{"formula": "TiV2MoO10", "sg": "P2_1", "xc": "r2SCAN+U", "gravimetric capacity when filled with Li [mAh/g]": 65}